First-principles data

crystal, space group, theory, result
ilmenite magnesium metastannate, -, "r²SCAN, of the electrons alone, at long wavelengths", birefringence 0.089; refractive index 1.889
orthorhombic Mn2Fe3Al3, "Immm, No. 71", r²SCAN, density 5.66 g/cm³; energy above competing phases 63 meV/atom; cohesive energy 4.10 eV/atom; states at Fermi level 0.48 per eV per atom
trigonal Y2Rh3In, "P-3m1, No. 164", r²SCAN, bulk modulus 131 GPa
(001) orthorhombic MgAg5Al2 surface, "Fmm2, No. 42", r²SCAN, surface energy 0.9 J/m2
tetragonal KPb4Se5, "I4/m, No. 87", r²SCAN, magnetic moment 0.0 μB/atom
monoclinic YMoB3, "P2_1/m, No. 11", linear response in r²SCAN, "electron-phonon coupling λ in r2SCAN, with any correction for spin-orbit coupling 0.22"
(11-26) rhombohedral Fe4Zn surface, "R-3m, No. 166", r²SCAN, work function 4.1 eV
triclinic Ag2Zn2Mo3O12, "P1, No. 1", HSE06, "electronic permittivity 3.58; lowest optical vibration at Γ 20 cm⁻¹; highest vibration at Γ, with the longitudinal shift 987 cm⁻¹"